Crystal, Space group, Theory, CBM effective mass [m_e]
Cs2NaEuBr6, Fm-3m, r2SCAN+rVV10, 21.00
Mn2AgCl8, P-1, r2SCAN+U+rVV10, 48.00
In2Zn5S8, I-4m2, DFT-r2SCAN, 0.21
ZnCs3I5, Pnma, r2SCAN+rVV10, 0.53